Computed values

According to HSE, CoPtNi2SiGe [Imm2] has an average DOS within approximately ±0.4 eV of the Fermi level of 0.424 states/eV per atom.
At the r²SCAN+D3(BJ) level, a neutral missing Bi atom (next to 8 Bi and 4 La) in Ca-La-Bi compound CaLaBi6 [P4/mmm, #123] (32 atoms/cell) shows an average DOS within approximately ±0.4 eV of the Fermi level of 0.552 states/eV per atom.
At the r²SCAN level, neutral Al on the Fe site in Ba-Fe-Al compound BaFe2Al9 [P6/mmm, #191] (24 atoms/cell) shows an average DOS within approximately ±0.4 eV of the Fermi level of 0.286 states/eV per atom.
At the N12 level, Pt on the Fe site in Fe-Ni compound FeNi5 [Amm2, #38] (1 in every 6 substituted) shows an average DOS within approximately ±0.4 eV of the Fermi level of 1.315 states/eV per atom, a spin polarization around the Fermi energy of -58.94 %, a net spin magnetisation per cell of 30.57 μ_B and a largest single-site spin moment (m_max) of 2.649 μ_B.
According to HSE, Ta on the W site (next to 6 Mo and 2 W) in W-Mo compound W2Mo [C2/m, #12] (1 in every 16 substituted) has an average DOS within approximately ±0.4 eV of the Fermi level of 0.347 states/eV per atom.
According to r²SCAN+rVV10, a neutral Pd interstitial in Y2PdAu3Ga4 [P-4m2] (30-atom cell) has an average DOS within approximately ±0.4 eV of the Fermi level of 0.415 states/eV per atom.
According to GGA-PBEsol, the Hf-Zr-Fe compound HfZr2Fe [Cmc21, #36] has an average DOS within approximately ±0.4 eV of the Fermi level of 1.208 states/eV per atom and an enthalpy of mixing ΔH_mix from the Cmcm end members Zr3Fe and Hf3Fe of -2.283 meV per atom.
According to GGA-PBEsol, neutral Ta on the Ti site in titanium aluminum tantalum carbide (TiAlTa2C4) [P2/m, #10] (32 atoms/cell) has an average DOS within approximately ±0.4 eV of the Fermi level of 0.249 states/eV per atom.
At the HSE06+D3(BJ) level, W4Te3S5 [Pm] shows an average DOS within approximately ±0.4 eV of the Fermi level of 0.144 states/eV per atom and an enthalpy of mixing ΔH_mix from the Pmn21 end members WTe2 and WS2 of -20.58 meV per atom.
According to HSE, a neutral missing In atom in W-Pt-In compound WPt9In2 [P4/mmm, #123] (24 atoms/cell) has an average DOS within approximately ±0.4 eV of the Fermi level of 0.475 states/eV per atom.
According to GGA-PBEsol, Pd on the Ni site in Rh-Pt-Ni compound Rh2PtNi [P4/mmm, #123] (1 in every 8 substituted) has an average DOS within approximately ±0.4 eV of the Fermi level of 1.459 states/eV per atom, a spin polarization around the Fermi energy of -16.30 %, a net spin magnetisation per cell of 13.34 μ_B and a largest single-site spin moment (m_max) of 0.851 μ_B.
At the r²SCAN level, Sc on the Zr site in Zr-Rh-Ga compound ZrRhGa [P-62m, #189] (Sc doping level: 5.56%) (remark: doubtful: the cells may differ in a second way, such as a distortion that only some of them made, so their differences needn't come from the stated change) shows an average DOS within approximately ±0.4 eV of the Fermi level of 0.511 states/eV per atom.
At the r²SCAN level, Ta on the Zr site (site 2 of 3) in ordered Hf0.5Zr0.5C [P3m1, #156] (1 in every 9 substituted) shows an average DOS within approximately ±0.4 eV of the Fermi level of 0.136 states/eV per atom.
At the HSE level, a substitutional Ga dopant in Ni [Fm-3m, #225] (1 in every 27 substituted) (remark: doubtful: the cells may be in different spin or electronic states, so their differences needn't come from the stated change) shows an average DOS within approximately ±0.4 eV of the Fermi level of 0.308 states/eV per atom, a spin polarization around the Fermi energy of -41.24 %, a net spin magnetisation per cell of 22.01 μ_B and a largest single-site spin moment (m_max) of 0.992 μ_B.
According to GGA-PBEsol, a neutral Ti vacancy (site 2 of 2) in Ti2IrO5 [C2/m] (48-atom cell) has an average DOS within approximately ±0.4 eV of the Fermi level of 0.401 states/eV per atom, a spin polarization around the Fermi energy of 24.87 %, a net spin magnetisation per cell of 1.91 μ_B and a largest single-site spin moment (m_max) of 0.264 μ_B.
At the HSE level, Pb on the Sb site (site 1 of 2) in Ca8Sb5Te [I-4, #82] (1 in every 10 substituted) (remark: doubtful: the average over energy may be far from the value at the Fermi level itself, and can even change the other way) shows an average DOS within approximately ±0.4 eV of the Fermi level of 0.287 states/eV per atom.
According to GGA-PBEsol, a neutral missing Ni atom in Mo-Co-Ni compound MoCo2Ni [I4/mmm, #139] (32 atoms/cell) has an average DOS within approximately ±0.4 eV of the Fermi level of 1.194 states/eV per atom.
At the LDA+U level, neptunium germanide (NpGe3) [P4/mmm, #123] shows an average DOS within approximately ±0.4 eV of the Fermi level of 0.492 states/eV per atom and a largest single-site spin moment (m_max) of 3.712 μ_B.
At the r²SCAN level, the neutral Pd self-interstitial in hafnium platinum palladium telluride (HfPtPd2Te8) [P3m1, #156] (36 atoms/cell) shows an average DOS within approximately ±0.4 eV of the Fermi level of 0.404 states/eV per atom.
At the GGA-PBEsol level, Li on the Ag site in La-Rh-Ag-Ga compound LaRhAgGa2 [Cmme, #67] (1 in every 6 substituted) shows an average DOS within approximately ±0.4 eV of the Fermi level of 0.550 states/eV per atom.
According to optB86b-vdW, palladium nickel antimonide (PdNiSb) [F-43m, #216] has an average DOS within approximately ±0.4 eV of the Fermi level of 0.669 states/eV per atom.
According to HSE, Be on the Ni site (14-fold site) in nickel germanide (Ni2Ge) [P63/mmc, #194] (1 in every 24 substituted) has an average DOS within approximately ±0.4 eV of the Fermi level of 0.352 states/eV per atom.
According to HSE, Cu on the Pt site in Mg-Pt-Ga compound Mg6PtGa2 [P-62m, #189] (Cu doping level: 16.7%) has an average DOS within approximately ±0.4 eV of the Fermi level of 0.301 states/eV per atom.
According to HSEsol, a neutral missing Sc atom (next to 2 As, 3 P and 1 Sb) in Sc6P3As2Sb [C2/m, #12] (36 atoms/cell) has an average DOS within approximately ±0.4 eV of the Fermi level of 0.198 states/eV per atom.